DD-PBE0 on HSE06 geometries gives the point defect O_{i} in alpha-quartz SiO2 (space group No. 154) (charge +1, spin 1/2, about C1 symmetry, nucleus: Si with 4 O at 1.60 to 1.64 Å, 3.92 Å from the atom with the most spin) a net spin within the atom's Voronoi cell of 0.000 electrons.

detailed balance with unit sticking on RPBE//rev-vdW-DF2 predicts that SiCl2 adsorbed on Si/Ti-terminated Ti5Si3(0001) (remark: the same calculation in rev-vdW-DF2 missed its lab check on binding energies; the program warned about an electronic state; some starts fell apart, so it may be short-lived) has a log10 k_des (s⁻¹) at 200 °C of -9.0, a log10 k_des (s⁻¹) at 300 °C of -4.4 and a log10 k_des (s⁻¹) at 400 °C of -1.2.

PBEsol ΔSCF on r2SCAN+rVV10 geometries predicts that a C atom (bonded to 3 H and C; one of 2 alike) of intact adsorbed acetone on clean (111) surface of copper (adsorbed at a surface density of 1.14 × 10¹⁴ per cm²) has a C 1s core-level binding energy (CLBE, Fermi-level reference, aligned to one measured peak) of 285.12 eV.

rev-vdW-DF2//r2SCAN+rVV10 gives the etch step *WOCl2 + *Cl → WOCl3(g) (the W is an adatom, and takes Cl from the terrace) on W(110) with 3.5 Cl per nm² on its terrace (1.13 nm² cell) (remark: not checked against measurements; a higher saddle may lie on the way; the open-shell product is less sure) an overall activation energy with desorption included, taken as the largest climb from any state to a later one of 5.40 eV.

B2GP-PLYP-D3(BJ)//ωB97X-D3(BJ) predicts that the gas-phase dissociative electron attachment e⁻ + Zn(vinyl)2 → Zn(vinyl) + C2H3⁻ (remark: not checked against measurements) has a reaction threshold energy from thermochemistry at 0 K of 2.90 eV.

DFT (r2SCAN) predicts that an O atom (bonded to 1 In and 3 Zn; 3.64 Å from the defect) at interstitial H (charge +1; as a hydroxyl; nearest metals Zn at 2.3 Å, Ga at 2.4 Å, Ga at 2.7 Å, Zn at 2.8 Å and Zn at 3.2 Å) in a-In–Ga–Zn–O with cation ratio In:Ga:Zn = 1:1:4 (remark: not checked against measurements; a learned potential made the glass; includes a lasting rearrangement of the glass; without the cell's charged background, about 0.2 eV higher per unit of positive charge; with the core hole its sign may differ) has an initial-state O 1s binding energy relative to the average for oxygen in the defect-free film of -0.12 eV and an initial-state contribution to the O 1s binding energy shift, referenced to the same atom with no defect present of 0.04 eV.

hybrid DFT (HSE06) predicts that ZrSb2 (space group No. 58) (r2SCAN cell and atomic positions, with b > a > c) has a specific Sharvin conductance, (001) plane of 0.0801 ×10¹⁵ S/m², a specific Sharvin conductance, (100) plane of 0.0630 ×10¹⁵ S/m², a specific Sharvin conductance, (010) plane of 0.107 ×10¹⁵ S/m², a specific Sharvin conductance, (110) plane of 0.0773 ×10¹⁵ S/m², a specific Sharvin conductance, (101) plane of 0.0797 ×10¹⁵ S/m² and a specific Sharvin conductance, (011) plane of 0.0829 ×10¹⁵ S/m².

rev-vdW-DF2 predicts that the reaction 11/3 TiSi2(s) + Ti(N(CH3)2)4(g) → 22/3 SiC(s) + 2/3 TiC(s) + 4 TiN(s) + 12 H2(g) (remark: this method missed its lab check, putting depositions too far uphill) has a reaction energy (electronic) of -8.92 eV, a free energy change of the reaction at 200 °C, 1 bar of each gas of -16.74 eV, a free energy change of the reaction at 300 °C, 1 bar of each gas of -17.83 eV and a free energy change of the reaction at 400 °C, 1 bar of each gas of -18.94 eV.

r2SCAN + Landauer transport predicts that B on the Si site at the (110) twin boundary in MnP-type NiSi (areal solute density 1.47 atoms/nm²) (remark: this method missed its lab check on pure metals' clean boundaries; may not be converged) has an additional specific resistance due to the solute of 0.020 fΩ m², a Sharvin-corrected specific resistance of 1.19 fΩ m², a mean electron reflectance of 41.8 % and a ballistic Landauer conductance per unit area of 0.3523 ×10¹⁵ S/m².

ωB97X-D3(BJ) predicts that gaseous BHI (name: hydridoiodoboron) has an ω_1 (harmonic, 3 modes in ascending order) of 644 cm-1, an ω_2 (harmonic, 3 modes in ascending order) of 783 cm-1 and an ω_3 (harmonic, 3 modes in ascending order) of 2667 cm-1.

optB88-vdW//rev-vdW-DF2 gives the C49-TiSi2(021) slab (bulk axes a < c < b) with a layer of F adatoms on its Si-terminated surface (lateral cell area: 1.36 nm²) (remark: not checked against measurements; the surface itself rearranges) a mean reaction energy per adsorbate for forming the adlayer from F2(g), at 9.6 nm⁻² of -4.08 eV and a mean reaction energy per adsorbate for forming the adlayer from F2(g), at 11.1 nm⁻² of -4.09 eV.

ωB97X-D3(BJ) predicts that gaseous Ir(CO)(PMe3)⁺ (singlet, cation of: carbonyl(trimethylphosphine)iridium) has a distance from the iridium centre to a ligand carbon atom of 1.795 Å, a d(Ir–P) of 2.191 Å and a C–Ir–P interatomic angle of 89 degrees.

ωB97M-V//ωB97X-D3(BJ) gives the gas-phase dissociation CF3CF2CH3⁻ (much stretched) → C2F5⁻ + CH3 (parent molecule: 1,1,1,2,2-pentafluoropropane) (remark: not checked against measurements; the ion is at best metastable) a dissociation energy at 0 K of 1.42 eV.

hybrid DFT (HSE06) gives Au4Al (space group No. 198) (geometry optimized at the r²SCAN level) an average Fermi velocity of 6.59 ×10⁵ m/s.

ωB97M-V//r2SCAN+rVV10 gives Ga(CH3)3/In0.5Ga0.5As(110) (clean surface) (coverage 0.69 per nm², reacted: split into GaC2H6 (on As) and CH3 (on Ga), 1 Ga-C bond opened) (remark: the same calculation in r2SCAN+rVV10 missed its lab check; the alloy is an ordered stand-in; other products may be lower) an energy of reactive adsorption from the gas phase, negative for exothermic adsorption of -1.48 eV.

LAK on r2SCAN geometries predicts that SiGe (space group F-43m) doped with 7.3×10²⁰ cm⁻³ Sb occupying 3.12% of the Si sublattice (non-SOC calculation, ordered alloy host at its undoped r2SCAN lattice constants, periodic neutral impurity array) (remark: not checked against measurements) has an energy separation of the L valley from the lowest conduction band minimum in the undoped crystal of 0.451 eV and a doping-induced shift of the L valley relative to the conduction band edge of -0.003 eV.